Simulation summary

## ZrV in P4/nmm
r²SCAN results
resistivity times mean free path along worst axis: 17.2 ×10⁻¹⁶ Ω m²

## CaAgIn2 in Cmcm
r²SCAN results
formation energy: -0.44 eV per atom

## BaAc2Mn2O7 in I4/mmm
r2SCAN+U results
states at the Fermi level: 0.085 per eV per atom

## tetragonal ThCuAsO in P4/nmm
r²SCAN results
field gradient Vzz (Th): 14.2 ×10²¹ V/m²
field gradient's asymmetry (Th): 0.00
quadrupole coupling size (Th): 1067 MHz
highest NQR line (Th): 320 MHz
field gradient Vzz (Cu): 0.28 ×10²¹ V/m²
field gradient's asymmetry (Cu): 0.00

## orthorhombic VWO4 in Pna2_1
r2SCAN+U shifted to the HSE06 gap results
theoretical onset above band gap: 0.08 eV
onset of direct absorption at 10 per μm: 0.89 eV
direct absorption at 589 nm: 29 per μm
efficiency of an ideal solar cell 0.5 μm thick by direct absorption: 9.1 %

## hexagonal InTa3S6 in P6_3/mcm
r²SCAN results
width of hyperbolic range: 0.30 eV
mean interband ε2 from 800 to 2500 nm: 2.5

## trigonal Hf3InCN in P-3m1
r²SCAN results
plasma frequency: 2.94 eV
rms Fermi velocity: 4.24 ×10⁵ m/s
resistivity times mean free path: 25.7 ×10⁻¹⁶ Ω m²
lowest plasma frequency: 1.36 eV
highest plasma frequency: 3.47 eV
resistivity times mean free path along best axis: 18.7 ×10⁻¹⁶ Ω m²

## tetragonal Y2MgPt3Ge4 in P-4m2
r²SCAN results
permittivity at 633 nm (ε1): 1.7
permittivity at 633 nm (ε2): 14

## hexagonal Ti3Rh2Zn3 in P-62m
r²SCAN results
field gradient Vzz (Zn): -4.78 ×10²¹ V/m²
field gradient's asymmetry (Zn): 0.73
quadrupole coupling size (Zn): 14.1 MHz
highest NQR line (Zn): 3.90 MHz

## triclinic C10H11N3O4 in P-1
r2SCAN+rVV10 results
nearest neighbours (H–N): 1.02 Å
nearest neighbours (H–O): 1.03 Å
nearest neighbours (C–H): 1.08 Å
nearest neighbours (C–O): 1.22 Å
nearest neighbours (C–N): 1.34 Å
nearest neighbours (C–C): 1.39 Å

## orthorhombic LaAu3Al2 in Cmcm
r²SCAN results
states at Fermi level with spin-orbit coupling: 0.41 per eV per atom

## hexagonal Ba2RhCu in P6_3/mmc
r2SCAN+rVV10 results
elastic constant (C11): 59.1 GPa
elastic constant (C12): 30.9 GPa
elastic constant (C13): 5.5 GPa
elastic constant (C33): 28.9 GPa
elastic constant (C44): 0.9 GPa

## C9H7ClO2 in P21/c
r2SCAN+rVV10 results
hole mass (along b): 6.0 m_e
hole mass (at 12° from [101]): 7.1 m_e
hole mass (at 27° from [10−1]): 29 m_e

## Ni2AuZn3 in P4/mmm
r²SCAN results
width of hyperbolic range: 0.00 eV
mean interband ε2 from 800 to 2500 nm: 28

## orthorhombic La3RuAg2 in Immm
r²SCAN results
reflectance (450 nm): 51 %
reflectance (550 nm): 52 %
reflectance (633 nm): 59 %
reflectance (650 nm): 60 %

## tetragonal Sr2MnO3Br in P4/nmm
r2SCAN+U+rVV10 results
plasma frequency: 1.05 eV
rms Fermi velocity: 2.23 ×10⁵ m/s
resistivity times mean free path: 123 ×10⁻¹⁶ Ω m²
lowest plasma frequency: 0.21 eV
highest plasma frequency: 1.28 eV
resistivity times mean free path along best axis: 85.0 ×10⁻¹⁶ Ω m²